| compound | symmetry | case | method | remark | result |
|---|---|---|---|---|---|
| Cu (copper) | Fm-3m | pair of substitutional molybdenum (replacing copper) and interstitial carbon atoms, supercell size: 108 sites | PBEsol on rescaled r2SCAN geometries | not checked against measurements | binding energy of the lowest-energy configuration found (positive = attractive) 1.230 eV |
| Al (aluminum) | Fm-3m | defect pair of interstitial hydrogen and off-center fluorine substituting for aluminum, 108-atom host supercell, solutes separated by 3.05 Å, no host atom adjacent to both, 3 aluminum atoms around F and 3 around H | PBEsol on rescaled r2SCAN geometries | not checked against measurements; takes r2SCAN's k-mesh correction, which is too large for this functional; may include binding to the vacancy beside F; the interaction reaches far, so further shells and periodic images may matter | binding energy E_b (positive values indicate an attractive interaction) 0.345 eV |